Computed values

[r2SCAN meta-GGA] barium protactinium tantalum oxide BaPaTaO6 in P312, No. 149: compression modulus = 86 GPa
[r2SCAN meta-GGA] Ti33Ge2Si13 in I422: compression modulus = 144 GPa